First-principles data

Sc-doped polar orthorhombic HfO2 (Pca2₁) with Sc on 12.5% of cation sites and charge-compensating vacancies on 3.12% of O sites, Hf28Sc4O62 SQS (one configuration), (111) film strained biaxially by -2%, collective polarization reversal, o-t-o path by PBEsol (remark: the same calculation in r2SCAN+rVV10 missed its lab check; includes an atom's hop to another site; the tetragonal structure is distorted; real films switch at far lower fields) → Ec,int from the path's maximum slope, forward direction 22.8 MV/cm, theoretical intrinsic coercivity from the steepest slope of the polarization-reversal path, backward 20.3 MV/cm
zincblende gallium(III) arsenide (space group F-43m), F substituting for As, total magnetic moment 1 μB for q = +1 and 0 μB for q = 0 by r2SCAN (remark: one charge is never the lowest (negative U); it has rearranged away from the named sites; one vibration describes it poorly; from an extrapolated curve; such values missed their lab check) → Huang–Rhys factor S for relaxation in charge state +1 from the geometry of charge state 0 68